Computed values

Formula  Symmetry  Case  Functional  Remark  Result
In2Al4As5Bi  P3m1, trigonal  biaxial ε∥ = -1.5%, (0001) plane  MACE-MPA-0 (machine-learned potential)  -  E_strained − E_unstrained 4.414 meV/atom; half-trace of the in-plane stress tensor (compression negative) -1.801 GPa
ordered K0.5Na0.5Sr0.5Ca0.5I3  R3, rhombohedral  +1% strain applied along the [11-20] axis  GGA-PBEsol  -  E_strained − E_unstrained 0.144 meV/atom; tension-positive uniaxial stress 0.120 GPa
Y3InS6  Cmc21, orthorhombic  -0.75% strain applied along the [100] axis  GGA-PBEsol  -  E_strained − E_unstrained 0.494 meV/atom; tension-positive uniaxial stress -0.873 GPa
Zn3V2O8  R-3m  +2% biaxial strain in the (0001) plane  MACE-MPA-0 (machine-learned potential)  -  E_strained − E_unstrained 5.017 meV/atom; half-trace of the in-plane stress tensor (compression negative) 3.356 GPa
Ba4TiRuO8  Cmmm  -1.5% uniaxial strain along [010], other dimensions held  MACE-MPA-0 (machine-learned potential)  -  E_strained − E_unstrained 1.991 meV/atom; tension-positive uniaxial stress -2.755 GPa
RhPt2AlGa  Cmmm, orthorhombic  +2.4% (100) biaxial strain, out-of-plane dimension fixed  MACE-MPA-0 (machine-learned potential)  -  E_strained − E_unstrained 18.72 meV/atom; half-trace of the in-plane stress tensor (compression negative) 7.848 GPa
TiAu4  Pnma, orthorhombic  biaxial ε∥ = +1.5%, (001) plane  HSE  doubtful  E_strained − E_unstrained 6.024 meV/atom
ordered Hf0.5Ti0.5Si0.5Ge0.5  P21/m, monoclinic  biaxial ε∥ = +0.8%, (001) plane  CHGNet 0.3.0 (machine-learned potential)  -  E_strained − E_unstrained 0.784 meV/atom; half-trace of the in-plane stress tensor (compression negative) 0.890 GPa